DFT-HSE06 predicts that ilmenite-type magnesium metagermanate ((10-10) biaxial strain, ε = -1.5%) has a wavenumber of the lowest-lying optical phonon at the Brillouin zone centre (negative if imaginary) of 210.7 cm⁻¹.
DFT-PBEsol gives paramontroseite vanadium dioxide ((010) biaxial strain, ε = +2.4%) a wavenumber of the lowest-lying optical phonon at the Brillouin zone centre (negative if imaginary) of 58.38 cm⁻¹.
DFT-HSE06 predicts that rhombohedral Pb2TlRbCl6 [R3] has a wavenumber of the lowest-lying optical phonon at the Brillouin zone centre (negative if imaginary) of 36.57 cm⁻¹.
DFT-HSE06 predicts that rhombohedral Cu2AlBa [R3m] has a wavenumber of the lowest-lying optical phonon at the Brillouin zone centre (negative if imaginary) of 47.58 cm⁻¹.
DFT-r2SCAN gives tetragonal AgLa5 [P4/mmm] ((110) biaxial strain, ε = +2%) a wavenumber of the lowest-lying optical phonon at the Brillouin zone centre (negative if imaginary) of 36.41 cm⁻¹.
DFT (LDA) predicts that Ba2In3Ge [R-3m] has a wavenumber of the lowest-lying optical phonon at the Brillouin zone centre (negative if imaginary) of 51.29 cm⁻¹.
MACE-MPA-0 (machine-learned potential) predicts that tetragonal CoLi2Sr2O2S2 [I4/mmm] (uniaxial strain ε = +0.75% along [001]) (remark: doubtful: it relaxed to a cell whose proportions differ from the given one's by over 8%) has a wavenumber of the lowest-lying optical phonon at the Brillouin zone centre (negative if imaginary) of 76.46 cm⁻¹.
MACE-MPA-0 (machine-learned potential) gives monoclinic Sn4PbO9 [C2] a wavenumber of the lowest-lying optical phonon at the Brillouin zone centre (negative if imaginary) of 33.67 cm⁻¹.